| Formula | Space group | System | Theory | Remark | Result |
|---|---|---|---|---|---|
| amorphous oxide of In and Ga in the atomic ratio 3:1 | - | In atom (bonded to 6 O; 2.92 Å from the defect) at interstitial H (charge +1; as a hydroxyl; nearest metals In at 2.7 Å, In at 2.7 Å, In at 2.8 Å, In at 2.9 Å and In at 3.0 Å) | r2SCAN | such values missed their lab check, which had only other elements; a learned potential made the glass; includes a lasting rearrangement of the glass | C_Q (e²qQ/h) of ¹¹⁵In 245 MHz; asymmetry parameter of the nuclear quadrupole interaction 0.86 |
| fluorinated bixbyite Y2O3(111), with 3.1 bridging F per nm² | - | C atom (in C3H9Si; bonded to 3 H and Si; C-Si 1.87 Å; one of 2 alike) of reacted SiMe3Cl (split into C3H9Si (on O) and Cl (on Y)), coverage 0.52 per nm² | r2SCAN on r2SCAN+rVV10 geometries | other products may be lower | Bader effective charge of carbon in the ground state -0.82 e; Bader charge of C with the core hole (hole charge included) -1.42 e; screening electrons gained by the adsorbate with the core hole (Bader count, which overstates charge transfer) 0.11 |
| trigonal yttrium oxide fluoride | - | Ar_i center | HSE06 | a lower state may be missing; the carriers may be the host's own; a charge may not be stable; this method missed its lab check on levels | ZPL of the conduction-band-to-defect transition (initial charge state +1) 6.07 eV; lattice reorganization energy λ (e⁻ capture, initial q = +1) 1.22 eV; mean energy of the phonons coupled to electron capture by a center of charge +1 56 meV; lower-bound Huang-Rhys factor for capture of an electron by the defect with charge +1 21.9; classical electron capture barrier ΔEb (initial charge +1) 4.85 eV; luminescence band maximum for radiative capture of an electron by the defect with charge +1 4.86 eV |
| reaction Al(N(CH3)2)* + H* → Al* + HN(CH3)2* on Al/Cu-terminated θ-CuAl2(101) | - | - | rev-vdW-DF2 | the saddle is only one stage's, and another may be higher; DFT didn't follow the whole path | transition-state Al–N bond length for the bond being broken 1.89 angstrom; forming N-H bond distance at the TS 1.59 angstrom; absolute value of the transition-state imaginary frequency, frozen slab 1087 cm^-1; net Bader charge of the adsorbate at the transition state 0.13 e; change in forward activation energy on including zero-point energy -0.09 eV |
| gaseous Mo(CO)5(SMe2)⁻ | - | doublet, in loosely held pieces, anion of: pentacarbonyl(dimethyl sulfide)molybdenum | ωB97X-D3(BJ) | - | d_min(Mo–C) 1.938 angstrom; Mo-S internuclear distance 5.183 angstrom |
| uncovered (0001) face of ruthenium | - | intact adsorbed SiMe2Cl2, surface concentration Γ = 0.99 nm⁻² | r2SCAN on r2SCAN+rVV10 geometries | at best metastable, as a reacted form is lower | Φ_(surface+adsorbate) 3.44 eV |
| one Se atom on free-standing graphene with a single C vacancy whose 3 rim atoms are replaced by N | - | at its landing site | r2SCAN+rVV10 | - | perpendicular distance to the sheet mid-plane 1.79 angstrom; Bader net charge Q_Se 0.41 e; magnetic moment in the PAW sphere of Se 0.38 μ_B; minimum interatomic distance d_min between guest selenium and the sheet's nitrogen 1.87 angstrom; maximum displacement magnitude u_max among sheet atoms 0.75 angstrom; total magnetic moment 1 μ_B |
| reaction Hf(N(CH3)2)2CpN* → Hf(N(CH3)2)CpN* + N(CH3)2* on Hf/N-terminated HfN(100) | - | - | optB88-vdW//rev-vdW-DF2 | the same calculation in rev-vdW-DF2 missed its lab check | reaction barrier measured from the adsorbed reactant 0.37 eV |
| gas-phase formation of BH3 and HBr from BH2Br and H2 by protonolysis | - | - | transition-state theory with Eckart tunneling on ωB97M-V//ωB97X-D3(BJ) | this method missed its lab check on rates | high-pressure-limit log₁₀(reaction efficiency per collision) at 100 °C -16.3; high-pressure-limit log₁₀(reaction efficiency per collision) at 200 °C -13.5; high-pressure-limit log₁₀(reaction efficiency per collision) at 300 °C -11.7; high-pressure-limit log₁₀(reaction efficiency per collision) at 400 °C -10.4 |
| Ga7AlAs8 | F-43m, cubic | Si_Al center, ordered alloy | HSE06 | this method missed its lab check | most positive stable charge 1 e; q_min (lowest stable charge state) 0.00 e |
| aqueous Ge-O scission with F⁻ as the etching species (Ge(OH)3-OGe(OH)3 cluster for GeO2) | - | microsolvated with 1 extra H2O, 1 mol·L⁻¹ etchant, associative (via adduct) | ωB97M-V/SMD//B3LYP-D4 | this method missed its lab check; the change with temperature is unreliable; with so few waters the barrier may be far off | Gibbs free energy barrier at 80 °C (largest rise from the reactants or any preceding minimum) 61.7 kJ/mol; log₁₀(k_TST/s⁻¹) per bond (80 °C, [etchant] = 1 M) 3.7 |
| Re substituting for Ti in amorphous TiSi | - | averaged over sites | r2SCAN | not checked against measurements; a learned potential made the glass; some hops differ from the host atom's; sites were chosen for an easy hop of the host's atom | binding energy to a neighboring Ti vacancy (positive = attractive) -0.24 eV; vacancy-hop activation energy relative to Ti self-diffusion (migration barrier difference minus binding energy) 0.56 eV |